the reaction BHN(C(CH3)(NCH3))(CH3)* → Me-amd* + BH* on Ni(111), Me-amd: N,N'-dimethylacetamidinate; rev-vdW-DF2 (remark: not checked against measurements); energy change of the surface reaction, each species adsorbed on its own: 0.54 eV